Calculated properties

InAlSe3 (indium aluminum selenide) (No. 8) | evGW0 from r2SCAN | Eg^dir (evGW₀): 2.39 eV
Li2Cd5SiTe8 (I-4m2) | HSE06 hybrid DFT | calculated energy band gap: 0.84 eV